{"compound": "amorphous InGaZnO4", "system": "O atom (neighbours Ga at 1.88 Å (which has 4 O), Ga at 1.95 Å (5 O), Zn at 2.03 Å (4 O), In at 2.14 Å (5 O)), defect-free, quenched sample 8, 1 eV broadening, energy scale calibrated to ZnO's measured peak", "method": "LAK with a full core hole on r2SCAN geometries", "remark": "not checked against measurements; a learned potential made the glass", "peak cross-section of the O K-edge absorption (1st of 2 peaks) [Mb]": 1.29, "peak cross-section of the O K-edge absorption (2nd of 2 peaks) [Mb]": 0.46}